Relaxed structures from a DFT study of the etch step (*O)3Si(CH3) + HF(g) + NH3(g) → (*O)2SiF(CH3) + *OH + NH3(g) (HF breaking the Si-O back bond, with NH3 as the proton's relay) on α-cristobalite SiO2(101) with 4.9 Si-CH3 per nm²

They can include metastable forms, forms that only their symmetry keeps from distorting, and reference structures, such as a clean host or a free molecule. Many lattices were held, and may come from another functional. Learned potentials proposed many of the starting structures, and made any amorphous part.

A slab (8 C, 1 F, 36 H, 1 N, 56 O and 32 Si atoms), relaxed in r2SCAN+rVV10 with the first 40 atoms held:
134
Lattice="12.8567 0 0 -2.0524 12.6918 0 0 0 27.5" pbc="T T F"
H 7.08 2.814 6
H 3.353 5.987 6
H -0.375 9.16 6
H 8.755 12.333 6
H 1.73 0.184 6.474
H 10.859 3.357 6.474
H 7.132 6.53 6.474
H 3.405 9.703 6.474
O 5.86 1.102 7.332
O 2.133 4.275 7.332
O 11.262 7.448 7.332
O 7.535 10.621 7.332
Si 6.589 2.542 7.355
Si 2.862 5.715 7.355
Si -0.866 8.888 7.355
Si 8.264 12.061 7.355
Si 2.254 0.295 7.843
O 9.267 0.518 7.773
Si 11.383 3.467 7.843
O 5.539 3.691 7.773
Si 7.656 6.64 7.843
O 1.812 6.864 7.773
Si 3.929 9.813 7.843
O 10.941 10.037 7.773
O 0 2.816 7.898
O 9.129 5.989 7.898
O 5.402 9.162 7.898
O 1.675 12.335 7.898
Si 5.232 0.017 8.345
O 2.383 1.84 8.29
Si 1.505 3.19 8.345
O 11.512 5.013 8.29
Si 10.634 6.363 8.345
O 7.785 8.186 8.29
Si 6.907 9.536 8.345
O 4.058 11.358 8.29
O 7.806 2.577 8.414
O 4.078 5.75 8.414
O 0.351 8.923 8.414
O 9.481 12.096 8.414
Si 9.103 1.719 8.842
Si 5.376 4.894 8.84
Si 1.649 8.067 8.841
Si 10.778 11.239 8.842
O 10.408 2.673 8.867
O 6.682 5.846 8.869
O 2.955 9.018 8.869
O -0.773 12.192 8.868
O 5.283 0.628 9.842
O 1.551 3.807 9.841
O 10.679 6.973 9.845
O 6.945 10.154 9.842
O 8.885 1.115 10.318
O 5.157 4.304 10.326
O 1.432 7.469 10.322
O 10.566 10.639 10.323
Si 4.757 0.365 11.344
Si 1.015 3.536 11.338
Si 10.143 6.704 11.343
Si 6.413 9.89 11.343
O 0.265 2.109 11.365
O 9.386 5.279 11.372
O 5.669 8.454 11.365
O 1.933 11.64 11.381
O 3.731 1.547 11.747
O 11.01 0.585 11.802
Si 9.542 1.26 11.786
O 7.271 3.768 11.825
Si 5.814 4.456 11.789
O -0.015 4.706 11.759
O 3.547 6.938 11.819
Si 2.084 7.625 11.789
O 9.112 7.873 11.763
O -0.174 10.108 11.823
Si -1.637 10.791 11.791
O 5.376 11.044 11.779
O 9.696 2.816 12.212
O 2.245 9.176 12.224
O -1.481 12.343 12.226
Si 12.492 0.977 12.343
Si 8.768 4.141 12.35
O 5.963 6.002 12.251
Si 5.032 7.337 12.348
O 5.965 0.404 12.415
O 2.229 3.572 12.412
O 11.354 6.736 12.421
O 7.632 9.917 12.41
Si 1.311 10.504 12.357
O 8.588 0.507 12.84
Si 3.544 2.722 12.848
O 1.117 6.877 12.843
Si 8.949 9.072 12.849
O 10.25 10.042 12.843
O 4.833 3.724 12.854
Si -0.178 5.897 12.852
Si 5.223 12.244 12.877
C 12.401 1.541 14.096
C 8.685 4.695 14.105
C 4.929 7.916 14.096
C 1.225 11.057 14.115
H 11.567 2.238 14.218
H 7.931 5.483 14.191
H 4.168 8.698 14.175
H 0.352 11.701 14.254
H 0.456 2.044 14.427
H 2.107 11.619 14.429
H 9.63 5.103 14.469
H 5.869 8.328 14.469
H 2.629 1.269 14.607
C 3.367 2.072 14.56
C -0.333 5.246 14.567
H 7.971 7.688 14.64
C 8.769 8.429 14.564
C 5.044 11.618 14.592
H 8.394 3.857 14.747
H 11.738 4.494 14.656
H 4.216 10.914 14.695
H 12.221 0.688 14.757
H 5.306 4.389 14.795
H 4.627 7.093 14.752
H 1.113 10.196 14.781
H 4.323 1.68 14.92
H 0.61 4.778 14.866
H 9.701 7.953 14.882
H 5.962 11.105 14.893
H 3.04 2.859 15.248
H -0.547 6.053 15.272
H 8.548 9.242 15.262
H 4.881 12.459 15.272
F 6.731 2.029 15.832
H 6.308 2.924 15.846
N 5.638 4.324 15.757
H 6.284 5.088 15.921
H 4.844 4.451 16.374

A slab (8 C, 1 F, 33 H, 56 O and 32 Si atoms), relaxed in r2SCAN+rVV10 with the first 40 atoms held:
130
Lattice="12.8567 0 0 -2.0524 12.6918 0 0 0 27.5" pbc="T T F"
H 7.08 2.814 6
H 3.353 5.987 6
H -0.375 9.16 6
H 8.755 12.333 6
H 1.73 0.184 6.474
H 10.859 3.357 6.474
H 7.132 6.53 6.474
H 3.405 9.703 6.474
O 5.86 1.102 7.332
O 2.133 4.275 7.332
O 11.262 7.448 7.332
O 7.535 10.621 7.332
Si 6.589 2.542 7.355
Si 2.862 5.715 7.355
Si -0.866 8.888 7.355
Si 8.264 12.061 7.355
Si 2.254 0.295 7.843
O 9.267 0.518 7.773
Si 11.383 3.467 7.843
O 5.539 3.691 7.773
Si 7.656 6.64 7.843
O 1.812 6.864 7.773
Si 3.929 9.813 7.843
O 10.941 10.037 7.773
O 0 2.816 7.898
O 9.129 5.989 7.898
O 5.402 9.162 7.898
O 1.675 12.335 7.898
Si 5.232 0.017 8.345
O 2.383 1.84 8.29
Si 1.505 3.19 8.345
O 11.512 5.013 8.29
Si 10.634 6.363 8.345
O 7.785 8.186 8.29
Si 6.907 9.536 8.345
O 4.058 11.358 8.29
O 7.806 2.577 8.414
O 4.078 5.75 8.414
O 0.351 8.923 8.414
O 9.481 12.096 8.414
Si 9.101 1.718 8.845
Si 5.376 4.895 8.842
Si 1.649 8.067 8.842
Si 10.779 11.24 8.843
O 10.408 2.667 8.869
O 6.681 5.846 8.865
O 2.954 9.021 8.865
O -0.771 12.192 8.865
O 1.534 3.82 9.834
O 10.667 6.993 9.836
O 7.004 10.132 9.836
O 5.289 0.605 9.856
O 8.86 1.107 10.329
O 5.16 4.306 10.324
O 1.435 7.484 10.327
O 10.573 10.66 10.33
H 5.452 11.906 10.887
Si 0.952 3.622 11.327
Si 10.084 6.813 11.33
Si 6.379 9.956 11.315
Si 4.709 0.491 11.362
O 0.157 2.219 11.383
O 9.252 5.432 11.391
O 5.584 8.561 11.447
O 5.319 11.175 11.504
O 1.932 11.759 11.54
O 3.645 1.679 11.635
O -0.052 4.834 11.69
O 9.102 8.045 11.69
Si 9.508 1.373 11.796
Si 5.771 4.505 11.807
Si 2.052 7.684 11.806
Si -1.663 10.88 11.806
O 10.948 0.653 11.866
O 7.226 3.807 11.885
O 3.507 6.987 11.881
O -0.196 10.209 11.88
O 9.692 2.953 12.092
O 5.94 6.068 12.197
O 2.221 9.246 12.196
O -1.513 12.447 12.184
O 5.909 0.703 12.418
Si 12.444 1.061 12.364
O 2.144 3.657 12.422
Si 8.725 4.239 12.353
O 11.282 6.817 12.422
Si 4.999 7.382 12.396
O 7.555 10.026 12.426
Si 1.295 10.563 12.43
Si 3.475 2.803 12.807
O 4.755 3.801 12.844
Si -0.239 5.981 12.829
Si 8.897 9.189 12.83
O 8.537 0.723 12.901
O 1.041 6.982 12.85
O 10.186 10.181 12.858
Si 7.064 0.507 13.526
H 4.363 10.874 13.925
C 12.391 1.589 14.131
C 8.709 4.715 14.134
C 4.946 7.885 14.169
C 1.207 10.988 14.224
H 11.528 2.239 14.302
H 7.842 5.351 14.334
H 4.093 8.547 14.348
H 0.429 2.136 14.436
H 9.603 5.264 14.436
H 0.37 11.668 14.41
H 2.553 1.266 14.499
C 3.303 2.059 14.482
C -0.394 5.28 14.523
H 5.847 8.419 14.481
C 8.73 8.469 14.516
C 4.899 11.637 14.491
F 6.865 1.723 14.551
H 11.682 4.52 14.589
H 7.961 7.696 14.554
H 2.117 11.466 14.592
H 5.906 11.255 14.685
H 12.284 0.716 14.783
H 4.259 1.639 14.808
H 8.612 3.824 14.761
H 0.551 4.816 14.817
H 4.829 7.007 14.811
H 9.678 8.013 14.816
H 1.036 10.082 14.813
H 3.014 2.819 15.213
H -0.622 6.067 15.249
H 8.479 9.239 15.25
H 4.399 11.788 15.452

A slab (8 C, 1 F, 33 H, 56 O and 32 Si atoms), relaxed in r2SCAN+rVV10 with the first 40 atoms held:
130
Lattice="12.8567 0 0 -2.0524 12.6918 0 0 0 27.5" pbc="T T F"
H 7.08 2.814 6
H 3.353 5.987 6
H -0.375 9.16 6
H 8.755 12.333 6
H 1.73 0.184 6.474
H 10.859 3.357 6.474
H 7.132 6.53 6.474
H 3.405 9.703 6.474
O 5.86 1.102 7.332
O 2.133 4.275 7.332
O 11.262 7.448 7.332
O 7.535 10.621 7.332
Si 6.589 2.542 7.355
Si 2.862 5.715 7.355
Si -0.866 8.888 7.355
Si 8.264 12.061 7.355
Si 2.254 0.295 7.843
O 9.267 0.518 7.773
Si 11.383 3.467 7.843
O 5.539 3.691 7.773
Si 7.656 6.64 7.843
O 1.812 6.864 7.773
Si 3.929 9.813 7.843
O 10.941 10.037 7.773
O 0 2.816 7.898
O 9.129 5.989 7.898
O 5.402 9.162 7.898
O 1.675 12.335 7.898
Si 5.232 0.017 8.345
O 2.383 1.84 8.29
Si 1.505 3.19 8.345
O 11.512 5.013 8.29
Si 10.634 6.363 8.345
O 7.785 8.186 8.29
Si 6.907 9.536 8.345
O 4.058 11.358 8.29
O 7.806 2.577 8.414
O 4.078 5.75 8.414
O 0.351 8.923 8.414
O 9.481 12.096 8.414
Si 9.101 1.719 8.845
Si 5.376 4.895 8.843
Si 1.649 8.067 8.842
Si 10.779 11.24 8.842
O 10.408 2.668 8.869
O 6.682 5.846 8.865
O 2.954 9.021 8.865
O -0.771 12.191 8.865
O 1.534 3.818 9.836
O 10.668 6.994 9.835
O 7 10.137 9.835
O 5.289 0.603 9.858
O 8.865 1.109 10.329
O 5.161 4.308 10.327
O 1.436 7.473 10.323
O 10.566 10.659 10.328
H 5.417 11.881 10.946
Si 0.957 3.609 11.328
Si 10.09 6.802 11.329
Si 6.38 9.935 11.313
Si 4.71 0.476 11.364
O 0.169 2.202 11.379
O 9.268 5.414 11.378
O 5.612 8.524 11.427
O 5.294 11.123 11.531
O 1.936 11.74 11.53
O 3.642 1.656 11.648
O -0.054 4.813 11.698
O 9.099 8.022 11.701
Si 9.514 1.364 11.796
Si 5.776 4.492 11.81
Si 2.059 7.668 11.8
Si -1.661 10.866 11.801
O 10.955 0.644 11.866
O 7.235 3.798 11.877
O 3.515 6.974 11.874
O -0.195 10.194 11.858
O 9.697 2.941 12.11
O 5.941 6.049 12.223
O 2.224 9.228 12.189
O -1.509 12.431 12.191
O 5.911 0.677 12.423
Si 12.452 1.048 12.363
O 2.15 3.645 12.423
Si 8.731 4.233 12.35
O 11.289 6.807 12.42
Si 5.006 7.371 12.393
O 7.559 10.012 12.421
Si 1.296 10.544 12.415
Si 3.478 2.788 12.812
O 4.765 3.776 12.842
Si -0.234 5.968 12.83
O 1.052 6.961 12.846
Si 8.898 9.176 12.832
O 8.54 0.702 12.892
O 10.193 10.161 12.854
Si 7.067 0.578 13.543
C 12.398 1.582 14.129
C 8.715 4.735 14.124
H 4.631 10.914 14.074
C 4.936 7.913 14.155
C 1.194 10.956 14.207
H 11.526 2.22 14.298
H 7.826 5.341 14.322
H 4.08 8.579 14.304
H 0.428 2.145 14.429
H 9.59 5.325 14.405
H 0.421 11.709 14.382
H 2.535 1.281 14.519
F 6.885 1.877 14.459
C 3.302 2.057 14.492
C -0.394 5.275 14.527
H 5.834 8.451 14.468
C 8.726 8.473 14.524
H 11.671 4.528 14.598
H 7.952 7.705 14.571
H 2.136 11.334 14.607
C 4.898 11.805 14.643
H 12.307 0.711 14.784
H 4.25 1.62 14.818
H 8.66 3.854 14.768
H 0.547 4.799 14.82
H 4.806 7.05 14.815
H 9.67 8.017 14.834
H 0.919 10.06 14.772
H 5.868 11.625 15.114
H 3.031 2.829 15.218
H 8.476 9.255 15.247
H -0.606 6.068 15.25
H 4.164 11.954 15.438

A slab (8 C, 1 F, 33 H, 56 O and 32 Si atoms), relaxed in r2SCAN+rVV10 with the first 40 atoms held:
130
Lattice="12.8567 0 0 -2.0524 12.6918 0 0 0 27.5" pbc="T T F"
H 7.08 2.814 6
H 3.353 5.987 6
H -0.375 9.16 6
H 8.755 12.333 6
H 1.73 0.184 6.474
H 10.859 3.357 6.474
H 7.132 6.53 6.474
H 3.405 9.703 6.474
O 5.86 1.102 7.332
O 2.133 4.275 7.332
O 11.262 7.448 7.332
O 7.535 10.621 7.332
Si 6.589 2.542 7.355
Si 2.862 5.715 7.355
Si -0.866 8.888 7.355
Si 8.264 12.061 7.355
Si 2.254 0.295 7.843
O 9.267 0.518 7.773
Si 11.383 3.467 7.843
O 5.539 3.691 7.773
Si 7.656 6.64 7.843
O 1.812 6.864 7.773
Si 3.929 9.813 7.843
O 10.941 10.037 7.773
O 0 2.816 7.898
O 9.129 5.989 7.898
O 5.402 9.162 7.898
O 1.675 12.335 7.898
Si 5.232 0.017 8.345
O 2.383 1.84 8.29
Si 1.505 3.19 8.345
O 11.512 5.013 8.29
Si 10.634 6.363 8.345
O 7.785 8.186 8.29
Si 6.907 9.536 8.345
O 4.058 11.358 8.29
O 7.806 2.577 8.414
O 4.078 5.75 8.414
O 0.351 8.923 8.414
O 9.481 12.096 8.414
Si 9.1 1.718 8.843
Si 5.377 4.896 8.846
Si 1.648 8.065 8.84
Si 10.781 11.24 8.847
O 10.408 2.667 8.871
O 6.683 5.844 8.866
O 2.952 9.02 8.864
O -0.772 12.195 8.863
O 1.518 3.822 9.833
O 10.661 6.993 9.836
O 7.012 10.141 9.83
O 5.3 0.602 9.859
O 8.84 1.109 10.322
O 5.167 4.325 10.34
O 1.425 7.455 10.312
O 10.598 10.668 10.34
H 5.386 11.859 10.827
Si 0.929 3.626 11.321
Si 10.068 6.811 11.326
Si 6.347 9.941 11.29
Si 4.692 0.476 11.355
O 0.135 2.222 11.387
O 9.248 5.417 11.374
O 5.589 8.518 11.372
O 5.258 11.134 11.452
O 1.884 11.757 11.495
O 3.638 1.679 11.611
O -0.076 4.833 11.692
O 9.078 8.034 11.688
Si 9.474 1.348 11.796
Si 5.75 4.514 11.835
Si 2.04 7.673 11.788
Si -1.68 10.89 11.835
O 10.922 0.645 11.857
O 7.208 3.819 11.942
O 3.492 6.975 11.88
O -0.217 10.224 11.974
O 9.653 2.927 12.119
O 2.208 9.239 12.135
O -1.543 12.459 12.218
O 5.905 6.066 12.267
Si 12.408 1.07 12.368
O 2.131 3.666 12.405
Si 8.724 4.243 12.36
O 11.26 6.815 12.425
Si 4.98 7.405 12.385
O 7.508 10.008 12.417
Si 1.311 10.56 12.429
O 5.861 0.655 12.456
Si 3.447 2.791 12.787
Si -0.254 5.987 12.827
O 1.026 6.985 12.841
Si 8.856 9.186 12.822
O 8.5 0.672 12.884
O 4.742 3.771 12.858
O 10.136 10.189 12.852
Si 7.038 0.48 13.546
C 12.303 1.628 14.125
C 8.773 4.767 14.132
C 4.91 8.049 14.108
H 4.216 8.895 14.145
C 1.402 10.965 14.222
F 4.913 11.714 14.184
H 11.422 2.264 14.25
H 9.598 5.451 14.338
H 2.319 1.378 14.438
C 3.203 2.019 14.44
H 0.316 2.202 14.448
H 7.844 5.283 14.391
C -0.405 5.294 14.526
H 7.958 7.667 14.544
H 5.877 8.412 14.459
C 8.698 8.469 14.51
H 2.428 11.206 14.517
H 0.759 11.81 14.48
H 6.576 2.663 14.586
H 11.661 4.546 14.602
H 4.059 1.403 14.719
H 12.191 0.768 14.791
H 8.869 3.905 14.797
H 0.537 4.819 14.815
H 4.553 7.283 14.802
H 9.659 8.054 14.827
H 1.076 10.103 14.811
C 6.832 1.663 14.942
H 3.069 2.782 15.212
H -0.615 6.088 15.248
H 8.404 9.235 15.232
H 7.76 1.722 15.517
H 6.047 1.337 15.628

A slab (8 C, 1 F, 33 H, 56 O and 32 Si atoms), relaxed in r2SCAN+rVV10 with the first 40 atoms held:
130
Lattice="12.8567 0 0 -2.0524 12.6918 0 0 0 27.5" pbc="T T F"
H 7.08 2.814 6
H 3.353 5.987 6
H -0.375 9.16 6
H 8.755 12.333 6
H 1.73 0.184 6.474
H 10.859 3.357 6.474
H 7.132 6.53 6.474
H 3.405 9.703 6.474
O 5.86 1.102 7.332
O 2.133 4.275 7.332
O 11.262 7.448 7.332
O 7.535 10.621 7.332
Si 6.589 2.542 7.355
Si 2.862 5.715 7.355
Si -0.866 8.888 7.355
Si 8.264 12.061 7.355
Si 2.254 0.295 7.843
O 9.267 0.518 7.773
Si 11.383 3.467 7.843
O 5.539 3.691 7.773
Si 7.656 6.64 7.843
O 1.812 6.864 7.773
Si 3.929 9.813 7.843
O 10.941 10.037 7.773
O 0 2.816 7.898
O 9.129 5.989 7.898
O 5.402 9.162 7.898
O 1.675 12.335 7.898
Si 5.232 0.017 8.345
O 2.383 1.84 8.29
Si 1.505 3.19 8.345
O 11.512 5.013 8.29
Si 10.634 6.363 8.345
O 7.785 8.186 8.29
Si 6.907 9.536 8.345
O 4.058 11.358 8.29
O 7.806 2.577 8.414
O 4.078 5.75 8.414
O 0.351 8.923 8.414
O 9.481 12.096 8.414
Si 9.101 1.718 8.845
Si 5.378 4.894 8.846
Si 1.648 8.065 8.839
Si 10.78 11.241 8.842
O 10.408 2.67 8.867
O 6.683 5.844 8.867
O 2.954 9.022 8.874
O -0.771 12.194 8.866
O 5.273 0.622 9.849
O 1.526 3.81 9.839
O 10.661 6.983 9.841
O 6.965 10.14 9.838
O 8.862 1.125 10.323
O 5.171 4.307 10.336
O 1.431 7.45 10.312
O 10.595 10.651 10.328
Si 0.95 3.568 11.326
Si 10.089 6.744 11.331
O 5.726 8.306 11.278
Si 6.348 9.806 11.294
Si 4.721 0.425 11.351
O 0.168 2.158 11.367
O 9.316 5.321 11.357
H 4.256 10.495 11.521
O 2.023 11.641 11.469
O 5.148 10.849 11.626
O 3.584 1.535 11.663
O -0.061 4.763 11.724
O 9.071 7.932 11.732
O 10.948 0.585 11.841
Si 9.49 1.275 11.799
Si 5.77 4.412 11.833
O 3.526 6.926 11.843
Si 2.07 7.618 11.783
Si -1.66 10.842 11.814
O 7.242 3.748 11.904
O -0.181 10.188 11.901
O 9.662 2.839 12.211
O 2.253 9.183 12.16
O -1.521 12.401 12.233
O 5.884 0.631 12.448
Si 12.428 1.017 12.358
O 2.156 3.596 12.408
Si 8.748 4.178 12.361
O 5.899 5.937 12.353
O 11.294 6.771 12.417
Si 5.027 7.308 12.356
O 7.53 9.945 12.392
Si 1.331 10.507 12.408
Si 3.446 2.69 12.806
O 4.778 3.617 12.828
Si -0.231 5.937 12.837
O 1.064 6.922 12.835
Si 8.874 9.128 12.824
O 10.176 10.106 12.824
O 8.53 0.526 12.854
Si 7.067 0.446 13.53
C 4.948 8.056 14.036
H 4.41 9.008 14.004
C 12.324 1.598 14.107
C 8.757 4.781 14.109
H 11.443 2.236 14.221
C 1.35 10.945 14.193
F 4.859 11.716 14.236
H 7.812 5.284 14.334
H 9.561 5.5 14.285
H 0.336 2.177 14.423
H 0.683 11.784 14.404
H 2.322 1.348 14.527
C 3.213 1.978 14.486
H 6.705 2.684 14.502
C -0.391 5.278 14.547
H 5.936 8.261 14.451
C 8.719 8.477 14.539
H 2.358 11.206 14.528
H 11.655 4.553 14.64
H 8.004 7.656 14.608
H 4.419 7.389 14.723
H 12.211 0.747 14.785
H 4.068 1.361 14.768
H 8.875 3.959 14.819
H 0.54 4.784 14.843
H 1.008 10.088 14.783
C 6.923 1.686 14.886
H 9.69 8.105 14.879
H 3.106 2.768 15.235
H 8.401 9.267 15.225
H -0.578 6.091 15.255
H 7.858 1.724 15.454
H 6.129 1.415 15.586

A slab (8 C, 1 F, 33 H, 56 O and 32 Si atoms), relaxed in r2SCAN+rVV10 with the first 40 atoms held:
130
Lattice="12.8567 0 0 -2.0524 12.6918 0 0 0 27.5" pbc="T T F"
H 7.08 2.814 6
H 3.353 5.987 6
H -0.375 9.16 6
H 8.755 12.333 6
H 1.73 0.184 6.474
H 10.859 3.357 6.474
H 7.132 6.53 6.474
H 3.405 9.703 6.474
O 5.86 1.102 7.332
O 2.133 4.275 7.332
O 11.262 7.448 7.332
O 7.535 10.621 7.332
Si 6.589 2.542 7.355
Si 2.862 5.715 7.355
Si -0.866 8.888 7.355
Si 8.264 12.061 7.355
Si 2.254 0.294 7.843
O 9.266 0.518 7.774
Si 11.383 3.467 7.843
O 5.539 3.691 7.774
Si 7.656 6.64 7.843
O 1.812 6.864 7.774
Si 3.929 9.813 7.843
O 10.942 10.037 7.774
O 0 2.816 7.898
O 9.129 5.989 7.898
O 5.402 9.162 7.898
O 1.675 12.335 7.898
Si 5.232 0.017 8.345
O 2.383 1.84 8.29
Si 1.505 3.19 8.345
O 11.512 5.013 8.29
Si 10.634 6.363 8.345
O 7.785 8.186 8.29
Si 6.907 9.536 8.345
O 4.058 11.358 8.29
O 7.806 2.577 8.414
O 4.078 5.75 8.414
O 0.351 8.923 8.414
O 9.48 12.096 8.414
Si 9.1 1.718 8.846
Si 5.378 4.894 8.847
Si 1.648 8.065 8.84
Si 10.78 11.241 8.842
O 10.408 2.669 8.868
O 6.683 5.844 8.867
O 2.954 9.023 8.875
O -0.771 12.194 8.867
O 5.272 0.625 9.849
O 1.528 3.809 9.839
O 10.664 6.984 9.841
O 6.967 10.139 9.838
O 8.86 1.124 10.324
O 5.17 4.307 10.336
O 1.43 7.452 10.312
O 10.593 10.651 10.327
Si 0.954 3.567 11.327
Si 10.093 6.742 11.332
O 5.725 8.31 11.286
Si 6.351 9.809 11.296
Si 4.724 0.424 11.352
O 0.175 2.155 11.371
O 9.323 5.317 11.352
H 4.262 10.512 11.504
O 2.031 11.637 11.464
O 5.155 10.856 11.627
O 3.587 1.531 11.675
O -0.058 4.76 11.724
O 9.072 7.927 11.734
O 10.951 0.585 11.834
Si 9.491 1.273 11.799
Si 5.773 4.413 11.831
O 3.527 6.925 11.837
Si 2.071 7.618 11.783
Si -1.658 10.84 11.812
O 7.245 3.748 11.898
O -0.177 10.189 11.892
O 9.663 2.837 12.212
O 2.252 9.182 12.165
O -1.52 12.397 12.233
O 5.902 5.938 12.349
O 5.891 0.628 12.445
Si 12.429 1.014 12.357
O 2.162 3.598 12.406
Si 8.75 4.177 12.357
O 11.297 6.767 12.418
Si 5.025 7.307 12.357
O 7.536 9.946 12.391
Si 1.333 10.508 12.404
Si 3.45 2.693 12.81
O 4.784 3.617 12.829
Si -0.227 5.933 12.837
O 1.066 6.919 12.834
Si 8.878 9.126 12.824
O 10.183 10.099 12.823
O 8.535 0.523 12.856
Si 7.071 0.439 13.529
C 4.939 8.04 14.044
H 4.344 8.958 14.028
C 12.317 1.586 14.108
C 8.753 4.785 14.101
H 11.445 2.236 14.22
C 1.342 10.957 14.185
F 4.864 11.708 14.233
H 7.839 5.354 14.293
H 9.6 5.446 14.3
H 0.336 2.148 14.438
H 5.922 8.301 14.439
H 0.707 11.825 14.378
H 2.33 1.36 14.543
C 3.214 1.999 14.498
H 6.688 2.671 14.504
C -0.377 5.273 14.548
C 8.724 8.478 14.54
H 2.354 11.181 14.535
H 11.685 4.531 14.642
H 7.982 7.682 14.619
H 4.465 7.339 14.738
H 12.185 0.73 14.776
H 4.075 1.398 14.795
H 8.791 3.96 14.815
H 0.564 4.8 14.843
H 0.956 10.122 14.777
C 6.922 1.676 14.887
H 9.687 8.074 14.866
H 3.094 2.8 15.234
H 8.442 9.279 15.229
H -0.579 6.082 15.256
H 7.859 1.727 15.449
H 6.136 1.395 15.592

A slab (8 C, 1 F, 33 H, 56 O and 32 Si atoms), relaxed in r2SCAN+rVV10 with the first 40 atoms held:
130
Lattice="12.8567 0 0 -2.0524 12.6918 0 0 0 27.5" pbc="T T F"
H 7.08 2.814 6
H 3.353 5.987 6
H -0.375 9.16 6
H 8.755 12.333 6
H 1.73 0.184 6.474
H 10.859 3.357 6.474
H 7.132 6.53 6.474
H 3.405 9.703 6.474
O 5.86 1.102 7.332
O 2.133 4.275 7.332
O 11.262 7.448 7.332
O 7.535 10.621 7.332
Si 6.589 2.542 7.355
Si 2.862 5.715 7.355
Si -0.866 8.888 7.355
Si 8.264 12.061 7.355
Si 2.254 0.295 7.843
O 9.267 0.518 7.773
Si 11.383 3.467 7.843
O 5.539 3.691 7.773
Si 7.656 6.64 7.843
O 1.812 6.864 7.773
Si 3.929 9.813 7.843
O 10.941 10.037 7.773
O 0 2.816 7.898
O 9.129 5.989 7.898
O 5.402 9.162 7.898
O 1.675 12.335 7.898
Si 5.232 0.017 8.345
O 2.383 1.84 8.29
Si 1.505 3.19 8.345
O 11.512 5.013 8.29
Si 10.634 6.363 8.345
O 7.785 8.186 8.29
Si 6.907 9.536 8.345
O 4.058 11.358 8.29
O 7.806 2.577 8.414
O 4.078 5.75 8.414
O 0.351 8.923 8.414
O 9.481 12.096 8.414
Si 5.378 4.898 8.838
Si 1.651 8.07 8.838
Si 10.781 11.243 8.84
Si 9.098 1.717 8.853
O 10.407 2.667 8.865
O 6.682 5.851 8.862
O 2.955 9.022 8.864
O -0.772 12.195 8.865
O 1.518 3.803 9.847
O 10.673 6.964 9.849
O 5.356 0.559 9.864
O 6.927 10.099 9.853
O 8.862 1.147 10.35
O 5.172 4.334 10.328
O 1.435 7.505 10.329
O 10.569 10.684 10.337
Si 5.163 0.183 11.422
Si 1.381 3.29 11.373
Si 10.611 6.461 11.383
Si 6.999 9.64 11.396
O 0.078 2.329 11.475
O 1.814 11.915 11.547
O 9.297 5.543 11.583
O 8.295 8.705 11.671
Si 9.461 1.434 11.824
O 2.693 2.479 11.819
Si 5.776 4.643 11.795
O -0.911 5.645 11.77
O 3.587 7.191 11.801
Si 2.094 7.798 11.774
O 5.667 8.85 11.847
Si -1.675 10.942 11.812
O 10.902 0.68 11.93
O 7.223 3.934 11.922
O -0.214 10.281 11.927
O 9.686 3.011 12.084
O 5.985 6.224 12.084
O 2.218 9.37 12.118
O 4.372 12.143 12.148
O 5.009 1.559 12.229
H 7.957 11.503 12.17
O -1.553 12.512 12.171
O 7.152 10.98 12.302
Si 12.405 1.114 12.411
Si 8.726 4.283 12.43
O 1.29 4.514 12.421
O 10.566 7.712 12.408
Si 1.285 10.66 12.431
Si 5.034 7.487 12.477
Si 3.945 2.597 12.85
O 4.694 4.051 12.849
Si 9.431 8.79 12.836
Si 0.281 5.698 12.875
O 1.123 7.091 12.86
O 10.143 10.26 12.856
O 8.509 0.871 12.99
Si 5.24 12.598 13.456
H 5.562 10.253 14.126
C 12.382 1.576 14.194
C 8.693 4.585 14.248
C 1.298 11.036 14.235
C 4.853 7.602 14.307
F 6.405 0.876 14.382
H 11.58 2.294 14.389
H 0.469 2.024 14.516
H 7.887 5.278 14.506
H 8.259 7.487 14.549
C 8.745 8.464 14.509
H 0.495 11.736 14.487
H 2.891 1.286 14.64
C 3.426 2.236 14.574
H 9.63 4.994 14.634
C -0.34 5.46 14.59
H 4.13 8.375 14.586
C 5.626 11.221 14.618
H 2.244 11.482 14.557
H 11.968 4.523 14.698
H 4.483 6.643 14.684
H 12.195 0.692 14.811
H 8.489 3.642 14.765
H 5.795 7.826 14.812
H 8.006 9.226 14.772
H 1.137 10.121 14.813
H 2.766 3.028 14.942
H -1.004 6.285 14.867
H 6.639 11.328 15.014
H 4.299 2.182 15.229
H 0.493 5.45 15.299
H 9.533 8.483 15.266
H 4.927 11.243 15.458
